Compound  Symmetry  Functional  Result
(11-1)-oriented Mg<sub>5</sub>Si<sub>2</sub>O<sub>8</sub>F<sub>2</sub> surface  P2<sub>1</sub>/c, No. 14  DFT-r2SCAN  surface energy per unit area 1.42 J/m^2
Y<sub>3</sub>CuO<sub>5</sub>  Pbam, No. 55  DFT-r2SCAN  density 5.22 g/cc; signed distance to the hull of all other phases (positive above) 119 meV per atom; cohesive energy 6.58 eV/atom
ThScIr<sub>2</sub>  Fm-3m, No. 225  DFT-r2SCAN  ΔH<sub>f</sub> -0.83 eV/atom
La2PdSiO6  P21/c  r2SCAN+rVV10  ΔH<sub>f</sub> -2.97 eV/atom
Fe<sub>3</sub>GaO<sub>6</sub>  R-3, No. 148  r2SCAN+U  largest atomic magnetic moment 3.95 μ_B; magnetization 0.00 T; energetic preference for ferromagnetism over the lowest-lying alternative ordering -180 meV per magnetic atom
PbTiO2  P2/m  r2SCAN+U+rVV10  density 7.74 g/cc; signed distance to the hull of all other phases (positive above) 66 meV per atom; D(E<sub>F</sub>) 0.26 per eV per atom
Cu4IrO4  Pmm2  DFT-r2SCAN  density 8.57 g/cc; signed distance to the hull of all other phases (positive above) 44 meV per atom; cohesive energy 4.43 eV/atom; D(E<sub>F</sub>) 0.16 per eV per atom
(0001)-oriented AlGeSe surface  P-3m1, No. 164  r2SCAN+rVV10  surface energy per unit area 0.12 J/m^2